First-principles data

- 2H-CuScO2 in P63/mmc: HSE06 computed electronic band gap 3.7 eV; vs measured: CuScO2 (phase not stated): optical gap = 3.3 eV